First-principles data

| Compound | Case | Functional | Remark | Magnetic moment within the SiCl(NH2)'s atomic spheres (at 92.47 fs) [μB] | Magnetic moment within the SiCl(NH2)'s atomic spheres (at 110.47 fs) [μB] | Magnetic moment within the SiCl(NH2)'s atomic spheres (at 127.6 fs) [μB] |
|---|---|---|---|---|---|---|
| reconstructed NH2- and NH-terminated amorphous Si3N4 surface with 3.4 HCl/nm² added | recoil ejection of SiCl(NH2) from the surface, kick along the outward normal to the group SiCl(NH2) as a whole, which has 2 Si-N bonds to the surface and whose Si lies 1.89 Å below the highest atom, 1.16 nm² cell at 0 K, one trajectory after a recoil of 17.62 eV | r2SCAN molecular dynamics | a learned potential made the glass | 0.04 | 0.00 | 0.00 |